Computed values

r2SCAN shifted to the HSE06 gap gives triclinic CsNiHfS₃ (cesium nickel hafnium sulfide) (P1̄) a calculated energy difference ΔE (absorption onset minus band gap) of 0.02 eV, an absorption threshold for vertical transitions at α = 10 μm⁻¹ of 1.71 eV, a direct absorption coefficient at 589 nm of 11 per μm and an ideal solar cell efficiency for a 0.5 μm thick absorber with direct absorption only of 30.2 %.
r2SCAN meta-GGA gives LaPdAl2 (Cmcm) a per-atom electron population of the occupied Al(3p) states of 2.1 and a DOS-weighted average of E − EF over occupied Al 3p states of -2.54 eV.
r2SCAN meta-GGA gives orthorhombic Fe-Ni-Cu compound FeNi₄Cu (Pmmm) an average volume per atom of 10.9 Å³/atom.
r2SCAN + SOC predicts that CaBi2Se4 (Cmcm) has a r²SCAN bandgap including SOC of 0.23 eV.